First-principles data

When Rh (space group Fm-3m) (uniaxial strain εzz, z ⊥ (110), εxx = εyy = εxy = 0) is calculated with DFT (PBEsol) (remark: not checked against measurements; in r2SCAN an instability sets in before the peak), the theoretical strength in uniaxial strain, taken at the first true-stress peak is 38.9 GPa and the engineering tensile strain at peak stress is 45 %. We ran RPBE on SiC (space group F-43m) (uniaxial strain εzz, z ⊥ (110), εxx = εyy = εxy = 0) (remark: not checked against measurements) and found that its theoretical strength in uniaxial strain, taken at the first true-stress peak is 51.2 GPa and its engineering tensile strain at peak stress is 24 %. We ran DFT (PBEsol) on RuSi (space group Pm-3m) (uniaxial strain εzz, z ⊥ (100), εxx = εyy = εxy = 0) (remark: not checked against measurements; in r2SCAN an instability sets in before the peak) and found that its theoretical strength in uniaxial strain, taken at the first true-stress peak is 48.8 GPa and its engineering tensile strain at peak stress is 42 %.